Relaxed structures from a DFT study of Zn on Hf's site near the interface of amorphous HfO2 on amorphous InGaZn4O7

They can include metastable forms and reference structures, such as a clean host or a free molecule. Learned potentials proposed many of the starting structures, and made any amorphous part.

A periodic cell (Ga11Hf39In11O157Zn45, net moment 2 μB), relaxed in r2SCAN:
263
Lattice="11 0 0 0 11 0 0 0 26.5684" pbc="T T T"
O 4.407 8.575 0.168
In 1.301 2.666 0.592
O 10.922 7.196 0.633
O 2.946 6.486 0.668
O 6.765 9.018 0.947
O 9.688 9.575 0.888
Zn 0.169 10.834 1.054
Zn 7.314 7.141 1.159
Zn 5.889 1.745 1.31
O 6.158 5.558 1.319
O 1.355 4.541 1.469
Zn 2.857 8.385 1.484
O 1.825 9.95 1.525
O 5.092 10.97 1.518
In 7.969 10.56 1.628
O 10.803 1.637 1.938
Zn 4.425 6.051 1.992
Zn 3.251 0.141 2.102
Zn 10.137 8.015 2.23
O 2.541 1.946 2.288
O 7.766 1.457 2.398
O 5.425 3.193 2.465
Zn 5.49 9.196 2.55
O 8.887 4.157 2.67
Zn 6.914 4.353 2.688
Ga 9.282 2.39 2.767
O 8.404 7.301 2.807
O 4.223 7.819 2.898
Zn 1.471 5.188 3.224
Zn 0.982 1.887 3.59
In 3.716 3.2 3.592
O 3.475 5.415 3.612
O 7.017 9.981 3.601
O 0.114 6.517 3.674
O 10.257 9.198 3.933
O 3.964 10.653 3.973
In 9.031 5.741 4.118
Zn 5.773 0.312 4.347
O 1.73 3.521 4.415
O 9.98 1.913 4.492
Zn 8.192 8.744 4.504
O 7.063 4.917 4.601
Ga 3.606 7.039 4.633
O 2.192 8.374 4.573
Zn 10.164 10.981 4.719
Ga 0.409 7.97 4.775
O 1.273 0.341 5.04
O 5.005 2.125 4.979
Ga 2.735 10.065 5.136
Zn 6.343 3.407 5.473
O 8.269 7.222 5.683
O 5.048 7.412 5.716
Zn 1.055 4.701 5.883
O 10.045 4.986 5.855
Zn 9.565 3.092 6.083
Zn 6.524 6.177 6.096
O 8.887 10.419 6.084
O 2.394 6.115 6.237
O 5.994 10.898 6.356
Ga 1.192 1.392 6.589
O 0.098 7.959 6.581
Zn 4.662 1.365 6.727
O 7.765 2.453 6.71
Zn 5.36 9.031 6.729
Ga 7.679 0.536 6.914
O 0.468 3.03 6.911
O 5.359 4.541 6.888
O 3.294 9.532 6.859
In 9.474 6.594 7.325
O 2.852 1.17 7.373
Zn 10.198 9.598 7.353
Zn 3.71 5.327 7.479
Zn 2.002 7.698 7.538
O 0.113 0.333 7.667
O 7.641 5.546 7.978
O 6.348 8.377 8.328
In 6.591 3.677 8.418
Ga 2.674 10.499 8.443
O 5.231 2.047 8.48
O 7.704 0.301 8.729
Zn 0.651 3.91 8.704
O 10.702 5.598 8.726
O 9.405 8.422 8.737
O 3.495 6.922 8.826
O 1.472 9.126 8.825
O 2.614 4.179 8.888
Zn 3.325 2.387 9.202
Ga 0.247 0.953 9.408
Zn 4.639 8.38 9.437
Zn 5.751 0.571 9.598
In 6.748 6.486 9.602
O 4.202 10.279 9.579
O 2.051 0.81 9.812
O 10.68 2.622 9.796
In 7.712 9.373 9.786
O 5.359 4.92 10.04
In 10.955 8.967 10.29
Zn 8.276 1.373 10.416
O 7.373 3.139 10.406
O 10.115 10.907 10.362
In 3.303 5.539 10.452
Ga 10.297 5.938 10.462
O 6.075 8.032 10.84
O 8.446 6.141 10.875
O 4.087 2.122 11.035
O 6.904 0.012 11.079
O 0.547 7.141 11.065
Zn 5.578 3.384 11.378
In 3.34 0.006 11.519
O 8.95 8.89 11.488
Zn 8.433 4.286 11.626
O 10.437 4.566 11.71
Zn 10.781 2.635 11.757
O 1.592 9.828 11.923
O 3.715 6.957 12.027
O 2.323 4.621 12.103
Zn 2.068 7.984 12.164
Zn 9.442 10.646 12.234
O 9.088 1.611 12.283
Zn 2.752 2.679 12.394
Zn 8.322 7.405 12.54
Ga 5.179 7.962 12.551
O 4.721 9.752 12.584
Zn 6.384 10.797 12.931
O 1.029 1.838 12.957
Zn 0.589 5.437 13.063
O 5.151 4.024 13.197
O 6.56 7.034 13.394
O 3.73 0.946 13.46
O 8.19 4.112 13.549
Zn 3.473 5.086 13.695
Zn 1.061 10.874 13.689
O 6.541 1.622 13.79
O 1.41 7.107 13.759
Ga 8.27 2.282 13.853
O 9.545 6.662 13.889
O 10.219 9.969 13.867
Zn 6.501 5.102 13.973
Zn 10.757 8.115 14.302
O 7.167 9.591 14.27
O 2.958 3.197 14.393
O 10.934 4.266 14.618
Zn 4.085 10.259 14.59
Hf 4.808 2.235 14.703
O 4.522 8.182 14.709
O 2.2 9.721 14.888
Hf 1.138 2.693 14.996
O 9.309 1.521 15.167
Hf 9.283 5.24 15.341
Hf 2.582 7.698 15.413
Hf 8.747 10.341 15.353
O 3.094 5.744 15.517
Hf 6.513 7.845 15.502
O 0.972 0.844 15.576
O 7.271 5.902 15.611
O 4.769 0.67 16.025
O 5.091 3.74 16.109
O 0.633 7.936 16.128
O 8.463 8.357 16.106
O 8.158 3.748 16.213
O 7.537 0.45 16.551
O 10.236 10.01 16.624
O 1.841 3.308 16.797
Hf 1.308 10.258 16.854
O 5.401 6.533 17.036
O 5.882 9.084 16.993
O 9.822 6.013 17.126
Hf 8.742 2.067 17.216
Hf 3.411 4.611 17.226
O 2.908 8.716 17.195
Hf 6.616 4.708 17.414
Hf 10.068 8.03 17.423
Hf 5.855 0.051 17.668
O 10.245 3.481 17.931
O 1.925 0.69 18.058
Hf 4.498 7.893 18.183
O 10.146 1.018 18.308
O 7.286 2.86 18.37
Hf 0.908 2.305 18.518
O 3.019 6.214 18.462
O 4.948 4.27 18.588
O 0.367 9.295 18.591
O 7.729 5.812 18.812
O 7.505 0.267 19.029
O 8.768 8.6 18.956
O 4.761 9.832 18.97
O 2.446 3.726 19.13
O 5.087 1.441 19.209
Hf 9.669 5.041 19.192
O 0.29 6.75 19.426
Hf 9.364 10.578 19.56
O 5.616 7.37 19.864
Hf 4.199 3.144 20.139
Hf 1.85 5.514 20.181
Hf 7.274 1.971 20.346
Hf 7.671 7.548 20.277
Hf 1.06 8.624 20.336
O 8.768 3.569 20.396
O 0.174 4.319 20.409
O 0.69 1.797 20.486
O 2.433 10.16 20.55
Hf 4.378 10.916 20.559
O 9.039 1.087 20.876
O 2.682 7.412 20.908
O 9.014 6.308 21.034
O 10.892 10.198 20.979
O 5.933 3.374 21.117
O 3.313 1.576 21.185
O 8.355 9.482 21.322
O 6.191 0.478 21.43
O 3.326 4.657 21.42
Hf 10.179 2.685 21.559
Hf 4.71 7.337 21.729
Hf 1.581 0.53 21.824
O 4.757 9.39 21.886
O 0.009 7.952 22.097
O 6.75 7.907 22.184
O 1.21 5.756 22.436
O 7.808 2.474 22.726
O 5.784 5.822 22.654
Hf 6.643 9.968 22.675
Hf 10.012 6.203 22.782
Hf 9.925 9.827 22.812
O 10.752 0.815 22.896
O 1.053 3.006 22.998
Hf 6.404 3.964 23.037
O 1.626 9.635 23.023
O 10.152 4.13 23.065
Hf 2.534 4.289 23.342
Hf 1.664 7.595 23.424
O 4.439 3.356 23.485
O 3.691 7.406 23.457
O 2.516 0.877 23.668
O 8.97 7.941 23.68
O 8.278 10.708 23.693
O 8.223 5.316 23.752
Hf 7.062 7.019 24.149
O 5.737 0.511 24.204
Zn 0.162 1.927 24.503
O 6.126 8.848 24.535
Hf 7.708 1.462 24.609
O 0.031 6.757 24.631
Hf 4.098 1.714 24.699
O 2.441 5.705 24.806
O 10.729 9.681 24.766
O 6.803 3.318 24.989
Zn 9.325 4.073 24.96
Hf 1.84 10.373 24.966
O 9.402 2.151 25.254
O 5.585 6.049 25.28
O 2.13 8.373 25.295
O 2.558 3.021 25.354
Hf 3.921 7.133 25.505
Hf 9.856 8.135 25.717
O 3.666 10.933 25.742
O 0.049 4.145 25.866
O 0.905 0.864 26.044
O 8.142 7.133 25.956
Hf 5.553 10.127 26.09
Zn 5.771 4.358 26.322
O 7.104 0.557 26.426
O 4.704 2.685 26.407
Hf 1.081 5.754 26.426

A periodic cell (Ga11Hf39In11O157Zn45), relaxed in HSE06:
263
Lattice="11 0 0 0 11 0 0 0 26.5684" pbc="T T T"
O 4.356 8.528 0.143
O 10.909 7.042 0.541
O 2.893 6.424 0.58
In 1.259 2.548 0.759
O 6.73 8.924 0.943
O 9.714 9.45 0.864
Zn 7.324 7.056 1.123
Zn 0.166 10.728 1.086
O 6.122 5.516 1.332
O 1.177 4.481 1.448
Zn 2.804 8.326 1.408
Zn 6.116 1.519 1.533
O 1.819 9.907 1.583
In 8.003 10.364 1.641
O 5.087 10.868 1.59
Zn 4.371 6.05 1.935
O 10.819 1.519 2.022
Zn 3.256 0.07 2.171
Zn 10.179 7.82 2.187
O 5.459 3.082 2.334
O 2.548 1.875 2.38
O 7.878 1.22 2.514
Zn 5.463 9.087 2.548
O 8.868 4.029 2.694
Zn 6.896 4.303 2.672
Ga 9.308 2.285 2.836
O 8.429 7.17 2.776
O 4.141 7.764 2.88
Zn 1.476 5.108 3.191
In 3.779 3.142 3.562
O 3.489 5.332 3.56
O 6.998 9.823 3.603
Zn 1.012 1.814 3.7
O 0.116 6.457 3.66
O 10.234 9.12 3.918
O 3.949 10.6 4.048
In 9.035 5.633 4.119
Zn 5.778 0.164 4.389
O 1.77 3.487 4.409
O 10.018 1.846 4.547
Zn 8.22 8.615 4.463
O 7.055 4.841 4.574
Ga 3.583 6.962 4.627
O 2.172 8.307 4.612
Zn 10.159 10.896 4.748
Ga 0.388 7.908 4.772
O 5.045 2.086 4.947
O 1.261 0.256 5.095
Ga 2.72 9.985 5.184
Zn 6.387 3.342 5.516
O 8.281 7.118 5.672
O 5.051 7.363 5.668
O 10.063 4.919 5.848
Zn 1.081 4.633 5.876
Zn 9.598 3.027 6.131
Zn 6.515 6.118 6.058
O 8.894 10.366 6.115
O 2.426 6.057 6.21
O 6.004 10.846 6.373
Ga 1.195 1.321 6.636
O 0.086 7.895 6.579
Zn 4.672 1.329 6.705
O 7.787 2.393 6.73
Zn 5.355 8.954 6.744
Ga 7.689 0.479 6.939
O 0.507 2.978 6.927
O 5.39 4.505 6.893
O 3.295 9.447 6.894
In 9.48 6.529 7.323
O 2.871 1.086 7.362
Zn 10.203 9.542 7.381
Zn 3.726 5.285 7.484
Zn 2.016 7.667 7.533
O 0.097 0.297 7.704
O 7.668 5.49 8.004
O 6.349 8.323 8.341
In 6.595 3.649 8.44
O 5.249 2.013 8.463
Ga 2.686 10.445 8.47
O 7.702 0.242 8.746
Zn 0.675 3.877 8.723
O 10.713 5.561 8.725
O 3.499 6.888 8.824
O 9.396 8.372 8.755
O 1.449 9.099 8.823
O 2.644 4.141 8.886
Zn 3.349 2.345 9.199
Ga 0.269 0.914 9.44
Zn 4.653 8.337 9.471
Zn 5.76 0.53 9.594
In 6.775 6.456 9.601
O 4.21 10.237 9.595
O 2.076 0.779 9.805
O 10.713 2.585 9.806
In 7.71 9.335 9.809
O 5.381 4.897 10.027
In 10.941 8.943 10.294
O 7.384 3.105 10.403
In 3.335 5.516 10.44
O 10.136 10.882 10.398
Zn 8.28 1.333 10.45
Ga 10.301 5.92 10.453
O 6.106 7.991 10.844
O 8.456 6.113 10.872
O 4.107 2.083 11.031
O 0.531 7.131 11.064
O 6.916 10.984 11.088
Zn 5.595 3.35 11.376
O 8.957 8.873 11.489
In 3.364 10.983 11.536
Zn 8.45 4.26 11.623
O 10.449 4.551 11.695
Zn 10.777 2.619 11.766
O 1.621 9.82 11.914
O 3.737 6.967 11.988
O 2.343 4.615 12.06
Zn 2.07 7.967 12.16
O 9.099 1.591 12.314
Zn 9.445 10.611 12.271
Zn 2.769 2.675 12.374
Zn 8.339 7.385 12.54
Ga 5.193 7.958 12.566
O 4.756 9.746 12.57
O 1.058 1.823 12.928
Zn 6.406 10.795 12.954
Zn 0.565 5.458 13.065
O 5.172 4.024 13.174
O 6.58 7.056 13.41
O 3.768 0.929 13.461
O 8.189 4.096 13.541
Zn 3.488 5.079 13.635
Zn 1.069 10.846 13.677
O 6.558 1.626 13.795
O 1.43 7.11 13.763
Ga 8.287 2.271 13.887
O 9.582 6.648 13.87
O 10.225 9.955 13.907
Zn 6.509 5.113 13.968
O 7.223 9.629 14.31
O 2.973 3.186 14.366
Zn 10.771 8.1 14.361
O 10.935 4.241 14.588
Zn 4.097 10.254 14.599
Hf 4.825 2.245 14.684
O 4.553 8.207 14.705
O 2.211 9.698 14.861
Hf 1.143 2.672 14.952
O 9.314 1.531 15.215
Hf 9.281 5.223 15.312
O 3.144 5.746 15.434
Hf 2.613 7.696 15.418
Hf 8.8 10.331 15.438
O 0.991 0.831 15.538
Hf 6.561 7.885 15.526
O 7.288 5.921 15.592
O 4.788 0.713 16.037
O 5.114 3.769 16.073
O 8.14 3.754 16.204
O 0.681 7.913 16.156
O 8.501 8.366 16.157
O 7.569 0.458 16.616
O 1.839 3.308 16.74
O 10.311 9.98 16.686
Hf 1.361 10.264 16.836
O 5.454 6.635 17.015
O 5.904 9.153 17.013
Hf 3.409 4.603 17.122
O 9.799 6.013 17.062
O 2.978 8.802 17.141
Hf 8.724 2.11 17.269
Hf 6.63 4.787 17.389
Hf 10.175 8 17.522
Hf 5.857 0.125 17.68
O 10.25 3.495 17.925
O 1.943 0.723 18.02
O 2.97 6.264 18.249
Hf 4.528 7.99 18.163
O 10.144 1.042 18.331
O 7.313 2.999 18.417
Hf 0.924 2.325 18.482
O 4.942 4.373 18.515
O 0.569 9.264 18.607
O 7.744 5.935 18.773
O 8.835 8.735 18.991
O 4.773 9.928 18.993
O 7.51 0.452 19.089
O 2.44 3.806 19.053
Hf 9.658 5.093 19.126
O 5.083 1.546 19.193
O 0.15 6.723 19.176
Hf 9.317 10.72 19.653
O 5.633 7.43 19.831
Hf 1.837 5.703 19.937
Hf 4.216 3.275 20.072
Hf 7.686 7.625 20.228
O 0.721 1.905 20.442
Hf 7.304 2.119 20.434
O 8.785 3.675 20.431
O 0.196 4.466 20.375
Hf 1.203 8.96 20.408
Hf 4.427 0.061 20.579
O 2.745 7.581 20.608
O 2.468 10.452 20.634
O 9.06 1.247 20.989
O 9.011 6.389 20.978
O 10.9 10.423 21.008
O 5.904 3.504 21.134
O 3.411 1.755 21.211
O 3.361 4.912 21.222
O 8.364 9.588 21.373
O 6.217 0.542 21.473
Hf 10.293 2.905 21.548
Hf 4.691 7.393 21.669
O 4.769 9.446 21.851
Hf 1.646 0.869 21.956
O 6.747 7.928 22.138
O 0.029 8.155 22.059
O 1.227 6.005 22.288
Hf 10.114 6.279 22.627
O 1.3 2.995 22.718
O 5.675 5.891 22.668
Hf 6.617 9.973 22.685
O 7.587 2.495 22.849
Hf 9.947 9.989 22.808
O 10.784 0.977 23.037
O 10.057 4.329 22.981
Hf 2.494 4.469 23.028
O 1.684 9.826 23.024
Hf 6.239 3.996 23.12
O 3.555 7.454 23.353
O 4.23 3.446 23.479
Hf 1.571 7.804 23.468
O 8.963 7.787 23.638
O 2.649 1.016 23.786
O 8.26 10.701 23.77
O 7.814 5.109 24.011
Hf 7.032 6.979 24.106
O 5.692 0.402 24.24
O 6.045 8.79 24.525
Hf 7.596 1.44 24.625
O 0.065 6.717 24.581
Zn 10.992 2.066 24.659
O 2.451 5.645 24.739
O 10.764 9.581 24.683
Hf 4.241 1.828 24.78
Zn 9.316 4.138 24.803
Hf 1.913 10.517 24.986
O 6.2 2.972 25.056
O 5.505 6.04 25.285
O 2.152 8.49 25.292
O 9.161 2.307 25.37
Hf 3.865 7.127 25.403
O 0.23 3.905 25.62
Hf 9.86 8.048 25.656
O 3.693 0.053 25.855
O 2.818 3.006 25.91
O 8.127 7.121 25.931
O 0.818 0.856 26.071
Hf 5.52 10.068 26.11
Zn 5.636 4.399 26.345
Hf 1.096 5.594 26.321
O 7.053 0.505 26.507
O 4.122 2.976 26.537

A periodic cell (Ga11Hf39In11O157Zn45), relaxed in HSE06:
263
Lattice="11 0 0 0 11 0 0 0 26.5684" pbc="T T T"
O 7.079 0.472 0.039
O 4.388 8.495 0.203
O 2.964 6.369 0.508
In 1.814 2.563 0.57
O 10.996 7.007 0.568
O 9.764 9.438 0.914
O 6.762 8.886 0.987
Zn 7.338 6.997 1.133
Zn 0.187 10.828 1.054
O 1.179 4.399 1.293
O 6.078 5.505 1.288
Zn 2.774 8.298 1.356
Zn 6.142 1.469 1.613
O 1.813 9.888 1.556
O 5.085 10.831 1.635
In 8.049 10.297 1.737
Zn 4.384 6.08 1.946
O 10.85 1.511 2.022
O 5.412 3.116 2.158
Zn 10.208 7.792 2.205
Zn 3.249 10.987 2.233
O 2.642 1.838 2.396
O 7.884 1.174 2.583
Zn 6.897 4.287 2.61
Zn 5.473 9.026 2.582
O 8.846 3.996 2.711
O 8.458 7.122 2.739
Ga 9.34 2.26 2.797
O 4.088 7.762 2.888
Zn 1.434 5.048 3.064
O 3.463 5.311 3.513
Zn 1.013 1.819 3.602
In 3.807 3.158 3.559
O 0.135 6.425 3.648
O 6.992 9.772 3.645
O 10.217 9.096 3.957
In 9.004 5.625 4.101
O 3.95 10.581 4.089
O 1.743 3.486 4.334
Zn 5.779 0.123 4.408
O 10.012 1.84 4.549
O 6.998 4.848 4.519
Ga 3.53 6.938 4.626
O 2.151 8.313 4.623
Zn 8.249 8.707 4.638
Zn 10.188 10.906 4.731
Ga 0.384 7.874 4.776
O 5.077 2.098 4.905
O 1.262 0.257 5.071
Ga 2.7 9.98 5.205
Zn 6.425 3.343 5.517
O 8.246 7.102 5.685
O 5.005 7.362 5.66
Zn 1.062 4.634 5.798
O 10.035 4.917 5.829
Zn 6.47 6.124 5.999
Zn 9.602 3.014 6.101
O 2.414 6.038 6.148
O 8.869 10.335 6.082
O 5.983 10.841 6.39
Ga 1.195 1.336 6.596
O 0.077 7.878 6.588
Zn 4.672 1.349 6.68
O 7.786 2.385 6.717
Zn 5.283 8.919 6.811
Ga 7.677 0.472 6.921
O 0.526 2.999 6.897
O 5.391 4.511 6.88
O 3.265 9.441 6.916
O 2.871 1.087 7.326
In 9.462 6.508 7.316
Zn 3.72 5.312 7.447
Zn 10.209 9.547 7.366
Zn 2 7.683 7.539
O 0.062 0.331 7.66
O 7.674 5.481 8.034
O 6.265 8.321 8.399
O 5.235 2.031 8.457
In 6.578 3.674 8.45
Ga 2.686 10.464 8.478
O 7.691 0.248 8.73
Zn 0.675 3.897 8.684
O 10.727 5.587 8.714
O 3.469 6.89 8.743
O 9.356 8.396 8.735
O 1.411 9.144 8.821
O 2.637 4.163 8.892
Zn 3.341 2.369 9.188
Ga 0.262 0.944 9.397
Zn 5.759 0.53 9.56
In 6.779 6.497 9.597
O 4.198 10.251 9.624
Zn 4.577 8.307 9.659
O 2.07 0.822 9.77
O 10.706 2.615 9.781
In 7.689 9.36 9.822
O 5.378 4.946 10.049
In 10.88 8.964 10.251
Zn 8.284 1.357 10.432
O 7.376 3.129 10.412
In 3.324 5.565 10.406
Ga 10.319 5.944 10.443
O 10.127 10.929 10.37
O 8.48 6.131 10.865
O 6.25 8.046 10.905
O 4.08 2.148 11.04
O 0.529 7.18 11.04
O 6.915 0.034 11.08
Zn 5.586 3.392 11.386
In 3.381 0.048 11.543
O 8.991 8.916 11.489
Zn 8.479 4.284 11.603
O 3.766 7.347 11.557
Zn 10.789 2.64 11.738
O 10.503 4.582 11.687
O 1.626 9.94 11.952
O 2.46 4.752 12.14
Zn 2.049 8.068 12.091
O 9.113 1.621 12.299
Zn 9.499 10.652 12.263
Zn 2.772 2.746 12.393
Zn 8.327 7.415 12.509
Ga 5.204 8.027 12.568
O 4.79 9.825 12.604
O 1.065 1.909 12.942
Zn 6.453 10.834 12.952
Zn 0.617 5.491 13.052
O 5.192 4.035 13.218
O 6.57 7.059 13.397
O 3.778 0.988 13.47
O 8.223 4.127 13.524
O 1.488 7.164 13.7
Zn 1.092 10.9 13.697
O 6.582 1.646 13.821
Zn 3.519 5.014 13.809
Ga 8.305 2.303 13.865
O 9.576 6.691 13.866
O 10.243 9.984 13.909
Zn 6.551 5.134 13.956
Zn 10.792 8.124 14.321
O 7.238 9.624 14.305
O 2.973 3.19 14.406
O 10.96 4.306 14.595
O 4.548 8.167 14.625
Zn 4.11 10.288 14.578
Hf 4.842 2.253 14.709
O 2.241 9.744 14.891
Hf 1.133 2.711 14.986
O 9.334 1.557 15.191
Hf 9.301 5.271 15.317
Hf 2.611 7.721 15.39
Hf 8.816 10.324 15.438
O 0.988 0.858 15.546
O 3.107 5.768 15.532
Hf 6.574 7.894 15.507
O 7.298 5.947 15.595
O 4.804 0.711 16.037
O 5.088 3.78 16.118
O 0.674 7.898 16.116
O 8.146 3.793 16.181
O 8.508 8.38 16.171
O 7.596 0.452 16.615
O 10.337 9.986 16.683
O 1.831 3.345 16.766
Hf 1.383 10.284 16.851
O 5.445 6.613 17.018
O 5.893 9.146 16.983
O 9.814 6.033 17.091
O 2.981 8.763 17.135
Hf 8.759 2.128 17.196
Hf 3.416 4.614 17.223
Hf 6.625 4.787 17.394
Hf 10.198 8.018 17.525
Hf 5.873 0.111 17.679
O 10.241 3.502 17.885
O 1.931 0.754 18.022
Hf 4.538 7.975 18.161
O 10.094 1.043 18.333
O 7.299 2.929 18.349
O 3.017 6.258 18.399
Hf 0.898 2.348 18.505
O 4.971 4.352 18.599
O 0.606 9.245 18.595
O 7.734 5.895 18.779
O 8.865 8.722 19.019
O 4.739 9.936 18.957
O 7.463 0.344 19.111
O 2.459 3.767 19.07
Hf 9.655 5.106 19.132
O 5.131 1.551 19.233
O 0.176 6.727 19.251
Hf 9.304 10.715 19.679
O 5.665 7.5 19.844
Hf 1.821 5.635 20.048
Hf 4.184 3.26 20.157
Hf 7.256 2.104 20.307
O 0.196 4.346 20.304
Hf 7.703 7.656 20.292
O 0.641 1.773 20.412
O 8.754 3.654 20.405
Hf 1.15 8.869 20.425
Hf 4.422 0.04 20.57
O 2.462 10.348 20.628
O 2.695 7.518 20.779
O 8.972 1.241 21.001
O 9.047 6.392 20.972
O 10.862 10.328 21.039
O 3.367 1.684 21.189
O 5.909 3.402 21.248
O 3.243 4.752 21.317
O 8.335 9.577 21.388
O 6.216 0.603 21.51
Hf 10.265 2.836 21.521
Hf 4.687 7.439 21.679
O 4.822 9.498 21.848
Hf 1.603 0.764 21.933
O 0.012 8.07 22.134
O 6.757 7.926 22.216
O 1.161 5.897 22.302
O 1.237 2.837 22.586
O 5.508 5.862 22.573
Hf 9.996 6.266 22.723
Hf 6.646 10.038 22.694
Hf 9.956 9.929 22.905
O 10.772 0.897 23.039
O 10.18 4.262 23.021
O 1.64 9.764 23.047
O 7.743 2.692 23.181
Hf 6.113 4.069 23.161
Hf 2.313 4.341 23.163
O 3.652 7.675 23.384
O 4.125 3.42 23.493
O 7.913 5.382 23.539
Hf 1.635 7.682 23.452
O 8.992 7.935 23.721
O 2.611 1.001 23.798
O 8.268 10.735 23.8
Hf 7.061 7.069 24.194
O 5.799 0.419 24.297
Zn 8.888 3.964 24.364
Zn 0.309 2.118 24.527
O 2.526 5.85 24.614
O 0.052 6.663 24.614
O 5.963 8.771 24.595
Hf 7.603 1.439 24.813
Hf 4.246 1.76 24.752
O 10.782 9.634 24.811
Hf 1.917 10.427 24.997
O 6.078 2.965 25.1
O 1.14 3.771 25.235
O 5.572 5.923 25.197
O 2.141 8.411 25.322
Hf 4.006 7.172 25.351
O 9.546 1.77 25.496
Hf 9.928 8.052 25.735
O 3.74 10.962 25.8
O 8.751 2.913 25.944
O 8.173 7.101 25.947
O 1.041 0.9 26.098
Hf 1.224 5.619 26.239
Hf 5.543 10.053 26.192
O 3.741 2.869 26.327
Zn 5.352 4.165 26.534
